Calculated properties

Task: estimate the PET-OMat-S (machine-learned potential) result for Zr3Al3C5 (P63/mmc) ([1-100] axis strained uniaxially by -1%).
Answer: energy relative to the unstrained cell 1.330 meV/atom and uniaxial stress, positive in tension -3.488 GPa

Q: What does PET-MAD-S 1.6+D3(BJ) (machine-learned potential) give for CdZn3S4 (P3m1) (+1.5% biaxial strain in the (10-10) plane)?
A: The energy relative to the unstrained cell is 3.560 meV/atom and the mean in-plane stress, positive in tension is 1.815 GPa.

Q: What does GGA-PBE give for zinc-blende GaSb (F-43m) (-1.5% biaxial strain in the (111) plane)?
A: The energy relative to the unstrained cell is 4.792 meV/atom and the mean in-plane stress, positive in tension is -1.667 GPa.

Task: estimate the PET-OMAD-S (machine-learned potential) result for CaGa2S4 (Cccm) ([100] axis strained uniaxially by +1.5%).
Answer: energy relative to the unstrained cell 1.617 meV/atom and uniaxial stress, positive in tension 1.633 GPa

Q: What does SevenNet-0 (machine-learned potential) give for a 2D form of Mo2S3Te (-3% equibiaxial in-plane strain)?
A: The energy relative to the unstrained cell is 25.83 meV/atom and the mean in-plane stress, positive in tension is -4.887 N/m.

Q: What does PET-OMat-S (machine-learned potential) give for RuCoNi2Si8 (Cm) (+5.4% shear strain between [100] and [010])?
A: The energy relative to the unstrained cell is 5.081 meV/atom and the shear stress is 2.244 GPa.

Q: What does GGA-PBEsol give for anatase TiO2 (I41/amd) (+1.5% biaxial strain in the (001) plane)?
A: The energy relative to the unstrained cell is 4.391 meV/atom and the mean in-plane stress, positive in tension is 4.346 GPa.

Q: What does GGA-PBE give for GeS (R3m) ((0001)-plane biaxial strain: +1.5%)?
A: The energy relative to the unstrained cell is 2.939 meV/atom and the mean in-plane stress, positive in tension is 1.476 GPa.

Task: estimate the MACE-MPA-0 (machine-learned potential) result for GeSi2N4 (Cc) (-3% uniaxial strain along [001]).
Answer: energy relative to the unstrained cell 13.14 meV/atom and uniaxial stress, positive in tension -13.72 GPa

Q: What does LDA give for B1 NaH (under biaxial strain of +1% in the (001) plane, other dimensions fixed)?
A: The energy relative to the unstrained cell is 0.688 meV/atom and the mean in-plane stress, positive in tension is 0.765 GPa.

Task: estimate the PBE+D3(BJ) result for Bi2O2Se (I4/mmm) (-0.8% uniaxial strain along [001]).
Answer: energy relative to the unstrained cell 0.459 meV/atom and uniaxial stress, positive in tension -0.849 GPa

Task: estimate the PET-OMat-S (machine-learned potential) result for Zr2Ti3N5 (R-3m) (uniaxially strained by +2% along [1-100], zero transverse strain).
Answer: energy relative to the unstrained cell 5.362 meV/atom and uniaxial stress, positive in tension 7.911 GPa

Q: What does GGA-PBEsol give for Sn5Ge11 (Pm) ((001)-plane biaxial strain: +0.8%)?
A: The energy relative to the unstrained cell is 1.175 meV/atom and the mean in-plane stress, positive in tension is 1.021 GPa.

Q: What does SevenNet-l3i5+D3(BJ) (machine-learned potential) give for cubic SrTiO3 (Pm-3m) (+1.6% uniaxial strain along [111])?
A: The energy relative to the unstrained cell is 2.389 meV/atom and the uniaxial stress, positive in tension is 3.969 GPa.

Q: What does GGA-PBE give for beta-Ge3N4 (P63/m) ([1-100] axis strained uniaxially by +0.75%)?
A: The energy relative to the unstrained cell is 0.436 meV/atom and the uniaxial stress, positive in tension is 1.419 GPa.

Q: What does PET-OMat-S (machine-learned potential) give for TiNiAl (Amm2) ([010] axis strained uniaxially by +2%)?
A: The energy relative to the unstrained cell is 3.462 meV/atom and the uniaxial stress, positive in tension is 3.888 GPa.

Q: What does PET-OMAD-S+D3(BJ) (machine-learned potential) give for sylvanite AuAgTe4 ([010] axis strained uniaxially by +1.5%) (remark: doubtful: it relaxed to a cell whose proportions differ from the given one's by over 8%)?
A: The energy relative to the unstrained cell is 0.733 meV/atom and the uniaxial stress, positive in tension is 0.678 GPa.

Task: estimate the GGA-PBEsol result for K2ClBr (R-3m) ((0001)-plane biaxial strain: -0.5%).
Answer: energy relative to the unstrained cell 0.162 meV/atom and mean in-plane stress, positive in tension -0.121 GPa

Task: estimate the r²SCAN result for HfTaNbZrO8 (Cmm2) (+2% uniaxial strain along [100]).
Answer: energy relative to the unstrained cell 5.500 meV/atom and uniaxial stress, positive in tension 7.412 GPa

Q: What does r²SCAN give for Pb2Sn8Se5Te5 (Cm) (under biaxial strain of -2.4% in the (001) plane, other dimensions fixed)?
A: The energy relative to the unstrained cell is 9.999 meV/atom and the mean in-plane stress, positive in tension is -2.277 GPa.

Q: What does GGA-PBEsol give for ZrSn3C4 (P-43m) ([001] axis strained uniaxially by +1%)?
A: The energy relative to the unstrained cell is 0.576 meV/atom and the uniaxial stress, positive in tension is 1.169 GPa.

Task: estimate the SevenNet-0 (machine-learned potential) result for WAlN2 (P3m1) ((0001)-plane biaxial strain: -1.5%).
Answer: energy relative to the unstrained cell 4.627 meV/atom and mean in-plane stress, positive in tension -4.415 GPa

Q: What does MACE-MPA-0 (machine-learned potential) give for Ti4AlSi3 (Pm) (under biaxial strain of -2.4% in the (010) plane, other dimensions fixed)?
A: The energy relative to the unstrained cell is 19.94 meV/atom and the mean in-plane stress, positive in tension is -9.487 GPa.

Q: What does GFN1-xTB (tight binding) give for Sn3Ge5 (P3m1) ([1-100] axis strained uniaxially by -1%)?
A: The energy relative to the unstrained cell is 0.425 meV/atom and the uniaxial stress, positive in tension is -0.488 GPa.